Calculations on Mn2CoSn2 [Ibam] with r2SCAN yield a maximum magnetic moment on an individual atom of 3.81 μB, a saturation magnetisation μ_0M_s of 0.00 T, a Fermi-level spin polarization magnitude of 0.0 % and a FM stabilisation energy against the most favourable competing order of -61.9 meV per magnetic atom.
With r2SCAN, we obtain for NiFe₂TaO₆ [P1, triclinic] a maximum magnetic moment on an individual atom of 3.63 μB, a saturation magnetisation μ_0M_s of 0.77 T and a FM stabilisation energy against the most favourable competing order of -59.5 meV per magnetic atom.
Calculations on BaGdThAs₃ [P3m1, trigonal] with r2SCAN+rVV10 yield a maximum magnetic moment on an individual atom of 7.03 μB, a saturation magnetisation μ_0M_s of 0.00 T and a FM stabilisation energy against the most favourable competing order of -1 meV per magnetic atom.
Calculations on CsCr₂S₂ [I4/mmm, tetragonal] with PBE yield a maximum magnetic moment on an individual atom of 2.55 μB, a saturation magnetisation μ_0M_s of 0.00 T, a Fermi-level spin polarization magnitude of 0.0 % and a FM stabilisation energy against the most favourable competing order of -195 meV per magnetic atom.
Calculations on AgNi₃Cl₈ [P2/m, monoclinic] with r2SCAN+U (remark: the magnetic order is undecided) yield a maximum magnetic moment on an individual atom of 1.67 μB, a saturation magnetisation μ_0M_s of 0.00 T and a FM stabilisation energy against the most favourable competing order of -1 meV per magnetic atom.
Calculations on ArFe₂F₆ [Fd3̄m, cubic] with r2SCAN+rVV10 yield a maximum magnetic moment on an individual atom of 4.00 μB, a saturation magnetisation μ_0M_s of 0.00 T and a FM stabilisation energy against the most favourable competing order of -120 meV per magnetic atom.
With r2SCAN+U, we obtain for NiFeF₆ [P4/mmm, tetragonal] a maximum magnetic moment on an individual atom of 4.03 μB, a saturation magnetisation μ_0M_s of 0.64 T, a Fermi-level spin polarization magnitude of 100 % and a FM stabilisation energy against the most favourable competing order of 20 meV per magnetic atom.
With r2SCAN, we obtain for EuNi₄B [P6/mmm, hexagonal] a maximum magnetic moment on an individual atom of 6.60 μB, a saturation magnetisation μ_0M_s of 1.02 T, a Fermi-level spin polarization magnitude of 66 % and a FM stabilisation energy against the most favourable competing order of 8 meV per magnetic atom.
Calculations on Pb₃VO₅ [Cmcm, orthorhombic] with r2SCAN+U (remark: the magnetic order is undecided) yield a maximum magnetic moment on an individual atom of 0.73 μB, a saturation magnetisation μ_0M_s of 0.08 T and a FM stabilisation energy against the most favourable competing order of 0.0 meV per magnetic atom.
Calculations on Ti₄Se₅ [P1̄, triclinic] with r2SCAN yield a maximum magnetic moment on an individual atom of 1.00 μB, a saturation magnetisation μ_0M_s of 0.00 T and a FM stabilisation energy against the most favourable competing order of -80 meV per magnetic atom.
With r2SCAN+U+rVV10, we obtain for MnCl₂F [C2/c, monoclinic] a maximum magnetic moment on an individual atom of 3.46 μB, a saturation magnetisation μ_0M_s of 0.00 T and a FM stabilisation energy against the most favourable competing order of -17 meV per magnetic atom.
Calculations on Cs₃Ru₂I₉ [R3m, rhombohedral] with r2SCAN+rVV10 yield a maximum magnetic moment on an individual atom of 0.77 μB and a saturation magnetisation μ_0M_s of 0.00 T.
With r2SCAN+U, we obtain for Ba₂CrO₄ [C2/m, monoclinic] (remark: the magnetic order is undecided) a maximum magnetic moment on an individual atom of 1.50 μB, a saturation magnetisation μ_0M_s of 0.00 T and a FM stabilisation energy against the most favourable competing order of 0.0 meV per magnetic atom.
With r2SCAN+U+rVV10, we obtain for BaVCl₃ [P2₁/m, monoclinic] a maximum magnetic moment on an individual atom of 2.64 μB, a saturation magnetisation μ_0M_s of 0.00 T and a FM stabilisation energy against the most favourable competing order of -210 meV per magnetic atom.
Calculations on RbKMnAl₄O₉ [C2/m, monoclinic] with r2SCAN+U yield a maximum magnetic moment on an individual atom of 2.62 μB, a saturation magnetisation μ_0M_s of 0.00 T and a FM stabilisation energy against the most favourable competing order of -2 meV per magnetic atom.
With r2SCAN, we obtain for KFeHfTe₄ [Cm, monoclinic] a maximum magnetic moment on an individual atom of 3.41 μB, a saturation magnetisation μ_0M_s of 0.00 T and a FM stabilisation energy against the most favourable competing order of -213 meV per magnetic atom.
With r2SCAN+U, we obtain for FeTcO₃ [Pna2₁, orthorhombic] a maximum magnetic moment on an individual atom of 3.37 μB, a saturation magnetisation μ_0M_s of 0.00 T and a FM stabilisation energy against the most favourable competing order of -118 meV per magnetic atom.
Calculations on potassium hypomanganate (K₃MnO₄) [I4̄2m, tetragonal] with r2SCAN yield a maximum magnetic moment on an individual atom of 1.47 μB, a saturation magnetisation μ_0M_s of 0.00 T and a FM stabilisation energy against the most favourable competing order of -1 meV per magnetic atom.
Calculations on NaNiF3 [Cmcm] with PBE yield a maximum magnetic moment on an individual atom of 1.63 μB, a saturation magnetisation μ_0M_s of 0.00 T and a FM stabilisation energy against the most favourable competing order of -20 meV per magnetic atom. Experiment gives NaNiF3 (orthorhombic, Pnma) an ordered moment of 2 μB (for Ni, 4.2 K). Experiment gives NaNiF3 (phase not stated) a saturation moment per atom of 0.0118 μB (in a saturating field, 77 K, weak ferromagnetic moment of canted antiferromagnet).
With r2SCAN, we obtain for CuFeO(AsO₄) [C2/c, monoclinic] a maximum magnetic moment on an individual atom of 3.90 μB, a saturation magnetisation μ_0M_s of 0.00 T and a FM stabilisation energy against the most favourable competing order of -63 meV per magnetic atom.
Calculations on Li3CrF6 [R3] with r2SCAN+U (remark: the magnetic order is undecided) yield a maximum magnetic moment on an individual atom of 2.41 μB, a saturation magnetisation μ_0M_s of 0.36 T and a FM stabilisation energy against the most favourable competing order of 0.0 meV per magnetic atom.
Calculations on MnFe₃O₅ [Cmcm, orthorhombic] with r2SCAN+U yield a maximum magnetic moment on an individual atom of 4.15 μB, a saturation magnetisation μ_0M_s of 0.13 T and a FM stabilisation energy against the most favourable competing order of -111 meV per magnetic atom.
With r2SCAN, we obtain for LiReO₃ [R3c, rhombohedral] a maximum magnetic moment on an individual atom of 0.65 μB, a saturation magnetisation μ_0M_s of 0.00 T, a Fermi-level spin polarization magnitude of 0.0 % and a FM stabilisation energy against the most favourable competing order of -38 meV per magnetic atom.
With r2SCAN, we obtain for LaY₂Ni₉ [R3̄m, rhombohedral] a maximum magnetic moment on an individual atom of 0.30 μB, a saturation magnetisation μ_0M_s of 0.11 T, a Fermi-level spin polarization magnitude of 39 % and a FM stabilisation energy against the most favourable competing order of 6 meV per magnetic atom.
With r2SCAN+rVV10, we obtain for FeGa₄N₅ [C2, monoclinic] a maximum magnetic moment on an individual atom of 3.40 μB, a saturation magnetisation μ_0M_s of 0.00 T and a FM stabilisation energy against the most favourable competing order of -441 meV per magnetic atom.
Calculations on lithium nickel oxide (LiNiO₂) [I4₁/amd, tetragonal] with r2SCAN+U (remark: the magnetic order is undecided) yield a maximum magnetic moment on an individual atom of 0.95 μB, a saturation magnetisation μ_0M_s of 0.00 T, a Fermi-level spin polarization magnitude of 0.0 % and a FM stabilisation energy against the most favourable competing order of -4 meV per magnetic atom.
With PBEsol, we obtain for Co₈Ni₁₂Cu₃B₆ [Fm3̄m, cubic] a maximum magnetic moment on an individual atom of 0.86 μB, a saturation magnetisation μ_0M_s of 0.39 T, a Fermi-level spin polarization magnitude of 55 % and a FM stabilisation energy against the most favourable competing order of 19 meV per magnetic atom.
With r2SCAN+rVV10, we obtain for KBiFe2O5 [P4/mmm] a maximum magnetic moment on an individual atom of 3.52 μB, a saturation magnetisation μ_0M_s of 0.00 T and a FM stabilisation energy against the most favourable competing order of -421 meV per magnetic atom.
Calculations on GdBiSe3 [R3c] with r2SCAN+rVV10 yield a maximum magnetic moment on an individual atom of 6.98 μB, a saturation magnetisation μ_0M_s of 0.00 T and a FM stabilisation energy against the most favourable competing order of -1 meV per magnetic atom.
Calculations on perovskite LiEuH₃ with PBE yield a maximum magnetic moment on an individual atom of 6.69 μB, a saturation magnetisation μ_0M_s of 1.59 T, a Fermi-level spin polarization magnitude of 100 % and a FM stabilisation energy against the most favourable competing order of 32 meV per magnetic atom.
Calculations on Na₃Fe₂O₃(PO₄) [P1, triclinic] with PBE yield a maximum magnetic moment on an individual atom of 3.23 μB, a saturation magnetisation μ_0M_s of 0.00 T and a FM stabilisation energy against the most favourable competing order of -568 meV per magnetic atom.
With r2SCAN, we obtain for CaLaCo₄Zn₆ [Cmmm, orthorhombic] a maximum magnetic moment on an individual atom of 1.60 μB, a saturation magnetisation μ_0M_s of 0.00 T, a Fermi-level spin polarization magnitude of 0.0 % and a FM stabilisation energy against the most favourable competing order of -21 meV per magnetic atom.